surface reaction SiH2I2_ad → SiHI2_ad + H_ad on Si-terminated WSi2(112) (tetragonal phase) in the presence of 6.4 coadsorbed Br per nm², 1.24 nm² cell by harmonic transition-state theory on rev-vdW-DF2 (remark: this method missed its lab check on clean surfaces' barriers; the surface itself rearranges; the layer has a lower arrangement that the search missed; the layer rearranges into a higher form than its reference, and a lower one may exist) => log10 k_fwd (s⁻¹) at 200 °C -4.8, log10 k_fwd (s⁻¹) at 300 °C -1.7, log10 k_fwd (s⁻¹) at 400 °C 0.4
surface reaction H2(a) → 2 H(a) on ruthenium (10-15) precovered with 2.4 ethylbenzene (PhEt) molecules per square nanometre, 1.69 nm² cell, PhEt: ethylbenzene by harmonic transition-state theory on r²SCAN+rVV10//rev-vdW-DF2 (remark: the same calculation in rev-vdW-DF2 missed its lab check on clean surfaces' barriers; an adsorbed state may be short-lived; it may split as it lands; getting through the layer probably has a higher barrier; no saddle, as the path falls straight to the products) => log10 k_fwd (s⁻¹) at 200 °C 11.5, log10 k_fwd (s⁻¹) at 300 °C 11.4, log10 k_fwd (s⁻¹) at 400 °C 11.3
surface reaction Ir(CH2CHCH2)3(ads) + O(ads) → Ir(CH2CHCH2)2(CH2CCH2)(ads) + OH(ads) on Ir(111) bearing 5.0 preadsorbed O per nm², 1.61 nm² cell by harmonic transition-state theory on r²SCAN+rVV10//rev-vdW-DF2 (remark: the same calculation in rev-vdW-DF2 missed its lab check on clean surfaces' barriers; may be too fast, as any rise to the separated fragments isn't counted) => log10 of the forward reaction rate per site in s⁻¹ at unit coverages and 200 °C 3.6, log10 of the forward reaction rate per site in s⁻¹ at unit coverages and 300 °C 5.3, log10 of the forward reaction rate per site in s⁻¹ at unit coverages and 400 °C 6.4
decomposition of surface-bound CHCF2 to surface-bound CCF2 and hydrogen adatom on Rh(100) by harmonic transition-state theory on r²SCAN+rVV10//rev-vdW-DF2 (remark: the same calculation in rev-vdW-DF2 missed its lab check on barriers) => log10 k_fwd (s⁻¹) at 200 °C 10.9, log10 k_fwd (s⁻¹) at 300 °C 11.4, log10 k_fwd (s⁻¹) at 400 °C 11.7, log10 of the backward rate constant in site⁻¹ s⁻¹ at 300 °C and unit coverages 5.4
Si2H6* → 2 SiH3* on Br-precovered Mo(321) (6.3 Br/nm²), 1.11 nm² cell by harmonic transition-state theory on RPBE//rev-vdW-DF2 (remark: an adsorbed state may be short-lived; it may split as it lands; the barrier may be far too high, as the path may not begin at the reactant's lowest pose; the layer rearranges into a higher form than its reference, and a lower one may exist; only an estimate, as no saddle converged; the reactant is unbound in this method, so this means little) => log10 k_fwd (s⁻¹) at 200 °C 6.8, log10 k_fwd (s⁻¹) at 300 °C 8.0, log10 k_fwd (s⁻¹) at 400 °C 8.8
the reaction MoBr4* + SiH3* → MoBr3* + SiH3Br* on Mo/Si-terminated tetragonal MoSi2(110) by harmonic transition-state theory on rev-vdW-DF2 (remark: this method missed its lab check on barriers) => log10 of the forward reaction rate per site in s⁻¹ at unit coverages and 200 °C 5.8, log10 of the forward reaction rate per site in s⁻¹ at unit coverages and 300 °C 7.1, log10 of the forward reaction rate per site in s⁻¹ at unit coverages and 400 °C 8.0, log10 of the backward rate constant in site⁻¹ s⁻¹ at 300 °C and unit coverages 10.9
SiH3SiH2(ads) → SiH3(ads) + SiH2(ads) on Mo5Si3(110) with Si termination by harmonic transition-state theory on rev-vdW-DF2 (remark: this method missed its lab check on barriers) => log10 k_fwd (s⁻¹) at 200 °C 9.3, log10 k_fwd (s⁻¹) at 300 °C 9.9, log10 k_fwd (s⁻¹) at 400 °C 10.3
the reaction AlH(CH3)2* → AlH(CH3)* + CH3* on Al-terminated θ-CuAl2(001) precovered with 3.8 (Cp) per nm², 1.83 nm² cell by harmonic transition-state theory on RPBE//rev-vdW-DF2 (remark: the surface itself rearranges; an adsorbed state may be short-lived; the barrier may be far too high, as the path may not begin at the reactant's lowest pose; the saddle has no imaginary mode on a rigid slab; the layer rearranges into a higher form than its reference, and a lower one may exist; the search may have missed a lower arrangement of the layer) => log10 k_fwd (s⁻¹) at 200 °C -11.0, log10 k_fwd (s⁻¹) at 300 °C -7.3, log10 k_fwd (s⁻¹) at 400 °C -4.7, log10 of the backward rate constant in site⁻¹ s⁻¹ at 300 °C and unit coverages 8.1
reaction Ni(tmeda)Cl2* → Ni(CH3N(CH3)CH2CHN(CH3)CH3)Cl2* + H* on Al/Ni-terminated NiAl(110) precovered with 21.9 Ni per nm², 1.64 nm² cell, tmeda: tetramethylethylenediamine by harmonic transition-state theory on rev-vdW-DF2 (remark: this method missed its lab check on clean surfaces' barriers; the program warned about an electronic state; an adsorbed state may be short-lived; the barrier may be too low, as DFT didn't follow the whole path; may be too fast, as any rise to the separated fragments isn't counted) => log10 k_fwd (s⁻¹) at 200 °C 1.7, log10 k_fwd (s⁻¹) at 300 °C 3.7, log10 k_fwd (s⁻¹) at 400 °C 5.1
SiBr2I* scission to SiBrI* + Br* on Si-terminated ZrSi2 (021) (axis convention c < a < b) by harmonic transition-state theory on optB88-vdW//rev-vdW-DF2 (remark: the same calculation in rev-vdW-DF2 missed its lab check on barriers; the saddle is mainly another motion than the bond's breaking) => log10 k_fwd (s⁻¹) at 200 °C 8.9, log10 k_fwd (s⁻¹) at 300 °C 9.4, log10 k_fwd (s⁻¹) at 400 °C 9.8, log10 of the backward rate constant in site⁻¹ s⁻¹ at 300 °C and unit coverages 2.7
the reaction Ti(CH3)Cl2* → TiCl2* + CH3* on Si/Ti-terminated Ti5Si3(0001) by harmonic transition-state theory on optB88-vdW//rev-vdW-DF2 (remark: the same calculation in rev-vdW-DF2 missed its lab check on barriers; the program warned about an electronic state) => log10 k_fwd (s⁻¹) at 200 °C 5.6, log10 k_fwd (s⁻¹) at 300 °C 6.8, log10 k_fwd (s⁻¹) at 400 °C 7.6, log10 of the backward rate constant in site⁻¹ s⁻¹ at 300 °C and unit coverages 2.6
the reaction CH3CHCH2N(CH3)CH3* → CH3CHCHN(CH3)CH3* + H* on Al-terminated Ni2Al3(10-11) by harmonic transition-state theory on r²SCAN+rVV10//rev-vdW-DF2 (remark: the same calculation in rev-vdW-DF2 missed its lab check on barriers) => log10 k_fwd (s⁻¹) at 200 °C 0.1, log10 k_fwd (s⁻¹) at 300 °C 2.6, log10 k_fwd (s⁻¹) at 400 °C 4.5, log10 of the backward rate constant in site⁻¹ s⁻¹ at 300 °C and unit coverages 0.7
adsorbed Si3H8 splitting into adsorbed SiH3SiH2 and adsorbed SiH3 on the Si-terminated (10-12) facet of TaSi2, precovered with 7.9 CH3O nm⁻², 1.53 nm² cell by harmonic transition-state theory on rev-vdW-DF2 (remark: this method missed its lab check on clean surfaces' barriers; the surface itself rearranges; the layer rearranges into a lower form than its reference; an adsorbed state may be short-lived; it may split as it lands; the layer has a lower arrangement that the search missed; counts from the reactant's rearranged layer; the top may be too high, as its layer is in a higher form than the reactant's; the search may have missed a lower arrangement of the layer; may include a further rebuilding of the surface; getting through the layer probably has a higher barrier; only an estimate, as no saddle converged) => log10 k_fwd (s⁻¹) at 200 °C -5.6, log10 k_fwd (s⁻¹) at 300 °C -2.9, log10 k_fwd (s⁻¹) at 400 °C -1.0
H loss from SiH3CH3* to form SiH2CH3* and H* on the Si-terminated (111) facet of C54-type TiSi2 already bearing 15.4 F adatoms per nm², 1.36 nm² cell by harmonic transition-state theory on RPBE//rev-vdW-DF2 (remark: the surface itself rearranges; the layer rearranges into a lower form than its reference; the layer has a lower arrangement that the search missed; counts from the reactant's rearranged layer; the top may be too high, as its layer is in a higher form than the reactant's; may include a further rebuilding of the surface; the reactant is unbound in this method, so this means little) => log10 k_fwd (s⁻¹) at 200 °C -20.5, log10 k_fwd (s⁻¹) at 300 °C -15.1, log10 k_fwd (s⁻¹) at 400 °C -11.3
cyclo[CH2CH2CH2CH2CH2CH2CH2CH]* + * → cyclo[CH2CH2CH2CH2CH2CH2CHCH]* + H* over Pt(111) by harmonic transition-state theory on r²SCAN+rVV10//rev-vdW-DF2 (remark: the same calculation in rev-vdW-DF2 missed its lab check on barriers) => log10 k_fwd (s⁻¹) at 200 °C 8.5, log10 k_fwd (s⁻¹) at 300 °C 9.4, log10 k_fwd (s⁻¹) at 400 °C 10.0, log10 of the backward rate constant in site⁻¹ s⁻¹ at 300 °C and unit coverages 3.6
AlH(CH3)2* dissociation to AlH(CH3)* and CH3* on the Al-terminated Al3Ti(110) surface at a precoverage of 15.0 F nm⁻², 1.4 nm² cell by harmonic transition-state theory on rev-vdW-DF2 (remark: this method missed its lab check on clean surfaces' barriers; the surface itself rearranges; an adsorbed state may be short-lived; the layer has a lower arrangement that the search missed; the barrier may be too high, as the path starts above the reactants' lowest state; the saddle has no imaginary mode on a rigid slab; the layer rearranges into a higher form than its reference, and a lower one may exist; may include a further rebuilding of the surface; the saddle is mainly another motion than the bond's breaking) => log10 k_fwd (s⁻¹) at 200 °C -4.7, log10 k_fwd (s⁻¹) at 300 °C -1.8, log10 k_fwd (s⁻¹) at 400 °C 0.3
reaction Ru(EtCp)2* → Ru(cyclo[C(CHCH3)CHCHCHCH])(EtCp)* + H* on Al-terminated RuAl(100) precovered with 22.3 Ru per nm², 1.61 nm² cell by harmonic transition-state theory on optB88-vdW//rev-vdW-DF2 (remark: the same calculation in rev-vdW-DF2 missed its lab check on clean surfaces' barriers; an adsorbate's ring lies on the surface, and has nearly left its metal; it may split as it lands; the search may have missed a lower arrangement of the layer; may be too fast, as any rise to the separated fragments isn't counted) => log10 k_fwd (s⁻¹) at 200 °C 12.5, log10 k_fwd (s⁻¹) at 300 °C 12.6, log10 k_fwd (s⁻¹) at 400 °C 12.7
Langmuir–Hinshelwood step Ni(CH2CHCH2)2* + H* → Ni(CH2CHCH2)* + CH3CHCH2* on the Ni-terminated (100) face of δ-Ni2Si (lattice parameters b < a < c) by harmonic transition-state theory on rev-vdW-DF2 (remark: this method missed its lab check on barriers; the barrier may be far too high, as the path may not begin at the reactant's lowest pose) => log10 of the forward reaction rate per site in s⁻¹ at unit coverages and 200 °C 4.2, log10 of the forward reaction rate per site in s⁻¹ at unit coverages and 300 °C 5.7, log10 of the forward reaction rate per site in s⁻¹ at unit coverages and 400 °C 6.8
bond scission in SiHF3* yielding SiF3* + H* on Si-terminated HfSi(210) (axes chosen so that b < c < a) by harmonic transition-state theory on r²SCAN+rVV10//rev-vdW-DF2 (remark: the same calculation in rev-vdW-DF2 missed its lab check on barriers) => log10 k_fwd (s⁻¹) at 200 °C 11.9, log10 k_fwd (s⁻¹) at 300 °C 12.2, log10 k_fwd (s⁻¹) at 400 °C 12.4, log10 of the backward rate constant in site⁻¹ s⁻¹ at 300 °C and unit coverages 12.1, log10 of the reaction probability per gas-surface collision at 300 °C 0.0